{"compound": "LaVGe3", "space_group": "P63/mmc", "system": "(21-30) surface", "method": "r2SCAN+rVV10", "E_surf [J/m2]": 1.52}
{"compound": "Mg2PtCu3", "space_group": "R-3m, rhombohedral", "system": "(20-25) face", "method": "r²SCAN", "E_surf [J/m2]": 1.55}
{"compound": "Ti2Te", "space_group": "Pnma, orthorhombic", "system": "(011) face", "method": "GGA-PBEsol", "E_surf [J/m2]": 1.16}
{"compound": "Fe7Co4Ga", "space_group": "P4/mmm, tetragonal", "system": "(001) face", "method": "r²SCAN", "E_surf [J/m2]": 2.48}
{"compound": "Tm2MgTiO6", "space_group": "P2_1/c, monoclinic", "system": "(111) face", "method": "r²SCAN", "E_surf [J/m2]": 1.41}
{"compound": "Hf4AlC2N", "space_group": "P6_3mc, hexagonal", "system": "(10-11) face", "method": "r²SCAN", "E_surf [J/m2]": 2.11}
{"compound": "Cu2ZrCl6", "space_group": "P1, triclinic", "system": "(010) face", "method": "r2SCAN+D4", "E_surf [J/m2]": 0.13}
{"compound": "Ra2CuScO4", "space_group": "P4/mmm, tetragonal", "system": "(110) face", "method": "r²SCAN", "E_surf [J/m2]": 0.90}
{"compound": "BaSrZnWO6", "space_group": "F-43m, cubic", "system": "(110) face", "method": "r²SCAN", "E_surf [J/m2]": 0.97}
{"compound": "Hf4Rh5Ir", "space_group": "C2/m, monoclinic", "system": "(010) face", "method": "r²SCAN", "E_surf [J/m2]": 2.29}
{"compound": "Mo2Co3Si", "space_group": "P6_3/mmc, hexagonal", "system": "(11-20) face", "method": "r²SCAN", "E_surf [J/m2]": 2.67}
{"compound": "AgTa2F12", "space_group": "P-1", "system": "(001) surface", "method": "r2SCAN+D4", "E_surf [J/m2]": 0.09}
{"compound": "SrPd2Bi2", "space_group": "P21/m", "system": "(103) surface", "method": "r2SCAN+rVV10", "E_surf [J/m2]": 0.82}
{"compound": "mu-Ta7Ni6", "system": "(0001) face, non-spin-polarized", "method": "r²SCAN", "E_surf [J/m2]": 2.60}
{"compound": "G-phase MnAl12", "system": "(100) face", "method": "r²SCAN", "E_surf [J/m2]": 1.21}
{"compound": "CdIn4P4S", "space_group": "R3m, rhombohedral", "system": "(10-11) face", "method": "r²SCAN", "E_surf [J/m2]": 0.91}
{"compound": "ScMoGe", "space_group": "Pnma, orthorhombic", "system": "(101) face", "method": "r²SCAN", "E_surf [J/m2]": 1.79}
{"compound": "SmSbO4 (samarium orthoantimonate)", "space_group": "P2_1/c, monoclinic", "system": "(001) face", "method": "r²SCAN", "E_surf [J/m2]": 1.36}
{"compound": "ErZr2Fe9", "space_group": "R-3m, rhombohedral", "system": "(10-11) face", "method": "r²SCAN", "E_surf [J/m2]": 2.30}
{"compound": "HoCuIn", "space_group": "P-62m, hexagonal", "system": "(11-21) face", "method": "r²SCAN", "E_surf [J/m2]": 1.22}
{"compound": "ZrTi2Ga5", "space_group": "I4/mmm", "system": "(101) surface", "method": "r2SCAN+rVV10", "E_surf [J/m2]": 1.76}
{"compound": "ordered Hg0.75Cd0.25Se", "space_group": "Pmn2_1, orthorhombic", "system": "(230) face", "method": "r2SCAN+rVV10", "E_surf [J/m2]": 0.30}
{"compound": "Sr3Pd2O5", "space_group": "Immm, orthorhombic", "system": "(001) face", "method": "r²SCAN", "E_surf [J/m2]": 0.71}
{"compound": "CePa2O7", "space_group": "R-3m, rhombohedral", "system": "(0001) face", "method": "r²SCAN", "E_surf [J/m2]": 0.99}